Computed values

Compound	Symmetry	Method	Result
Ag2TaF8	C2/m	r2SCAN+rVV10	saturation magnetization 0.074 T; spin polarization at the Fermi level -100 %
Sr2AgZn2	C2/m	r²SCAN	elastic tensor component C44 15.4 GPa; elastic tensor component C55 14.6 GPa; elastic tensor component C66 15.1 GPa; elastic tensor component C15 -5.7 GPa; elastic tensor component C25 -3.0 GPa; elastic tensor component C35 -6.8 GPa